Computed values

At the RPBE level, Al_Mo-V_Mo pair in intermetallic Al5Mo in R-3c, no. 167 (remark: the same calculation in r2SCAN missed its lab check on diffusion in compounds) shows an E_f,eff (300 °C, stoichiometric composition) of 1.69 eV.

At the RPBE level, Si vacancy in TiSi in Pnma (remark: the same calculation in r2SCAN missed its lab check on diffusion in compounds) shows an E_f,eff (300 °C, stoichiometric composition) of 2.09 eV.

At the r2SCAN meta-GGA level, Lu vacancy in LuSi in Cmcm (remark: this method missed its lab check on diffusion in compounds) shows an E_f,eff (300 °C, stoichiometric composition) of 2.11 eV.

At the r2SCAN meta-GGA level, a Si interstitial in dihafnium silicide in I4/mcm, no. 140 (remark: not checked against measurements) shows an E_f,eff (300 °C, stoichiometric composition) of 4.72 eV.

According to RPBE, the Al adatom on Al/Y-terminated D019 Al3Y(0001) (ideal cut) (remark: not checked against measurements; this ideal face wouldn't be stable in equilibrium) has an E_f^eff at 300 °C (relative to stoichiometric bulk) of -0.48 eV.

At the RPBE level, the vacancy left by removing one Al atom from the Al-terminated (210) surface of CsCl-type NiAl (ideal cut, lowest-energy termination) (remark: not checked against measurements) shows an E_f^eff at 300 °C (relative to stoichiometric bulk) of 0.31 eV.

According to r2SCAN meta-GGA, an adsorbed Al atom on the Al termination of C15 Al2Lu(111) (ideal cut, lowest-energy termination) (remark: not checked against measurements; uses lower magnetic states in which it wasn't relaxed) has an E_f^eff at 300 °C (relative to stoichiometric bulk) of 1.00 eV.

According to RPBE, Al vacancy in RhAl in Pm-3m (remark: the same calculation in r2SCAN missed its lab check on diffusion in compounds) has an E_f,eff (300 °C, stoichiometric composition) of 0.76 eV.

According to DFT (PBEsol), the Cu atom adsorbed on the Al/Cu-terminated C2/m-CuAl(001) surface (ideal cut, lowest-energy termination, cell with β = 125°) (remark: not checked against measurements) has an E_f^eff at 300 °C (relative to stoichiometric bulk) of 0.88 eV.

At the DFT (PBEsol) level, the Si vacancy on Si-terminated W5Si3-type W5Si3(110) (top atoms shifted to the lowest form found in the cut's own cell) (remark: not checked against measurements) shows an E_f^eff at 300 °C (relative to stoichiometric bulk) of 1.72 eV.

According to r2SCAN meta-GGA, W_Al-V_Al pair in intermetallic Al5W in P6322, no. 182 (remark: this method missed its lab check on diffusion in compounds) has an E_f,eff (300 °C, stoichiometric composition) of 3.01 eV.

According to RPBE, the Ir adatom on the MnP-type IrSi(010) surface with mixed Ir/Si termination (ideal cut) (remark: not checked against measurements; the perfect crystal would probably distort at 0 K; this ideal face wouldn't be stable in equilibrium; the crystal distorts easily, so it may depend on the cell; may not be converged with the cell's size) has an E_f^eff at 300 °C (relative to stoichiometric bulk) of -0.01 eV.

At the r2SCAN meta-GGA level, Ru_Al-V_Al pair in intermetallic Ru2Al3 in I4/mmm, no. 139 (remark: this method missed its lab check on diffusion in compounds; its lowest form is Ru vacancy plus 2 × Ru on Al's site; uses lower magnetic states in which it wasn't relaxed) shows an E_f,eff (300 °C, stoichiometric composition) of 3.75 eV.

At the RPBE level, the Ti adatom on Al-terminated L10 TiAl(100) (ideal cut, lowest-energy termination) (remark: not checked against measurements; uses lower magnetic states in which it wasn't relaxed) shows an E_f^eff at 300 °C (relative to stoichiometric bulk) of 0.63 eV.

At the DFT (PBEsol) level, a Si vacancy in titanium disilicide in Cmcm, no. 63 (remark: the same calculation in r2SCAN missed its lab check on diffusion in compounds) shows an E_f,eff (300 °C, stoichiometric composition) of 1.04 eV.

According to DFT (PBEsol), a single osmium atom adsorbed on the aluminum-terminated (100) face of OsAl in the CsCl structure (ideal cut, lowest-energy termination) (remark: not checked against measurements) has an E_f^eff at 300 °C (relative to stoichiometric bulk) of 2.17 eV.